crystal; space group; case; functional; ΔH_sol(Th on Hf site) [eV]; heat of solution of thorium on the hafnium sublattice at the solubility limit [eV]; volume change per Th atom substituting for Hf [Å3]; binding energy E_bind of the Th–vacancy pair (Th on the Hf sublattice) [eV]
HfGe; Pnma, No. 62; dilute Th dopant; r2SCAN; -0.30; 1.60; 16.8; 0.12